Simulation summary

crystal  system  theory  remark  ΔEa,app (covered − clean), with gas-phase reference states [eV]
the reaction RuCp2* → Ru(Cp)* + (Cp)* on Ru(0001) precovered with 3.8 NH per nm²  1.59 nm² cell  optB88-vdW//rev-vdW-DF2  the same calculation in rev-vdW-DF2 missed its lab check on clean surfaces' barriers; the saddle is mainly another motion than the bond's breaking; it binds differently on the clean surface; the clean surface's value is doubtful  0.60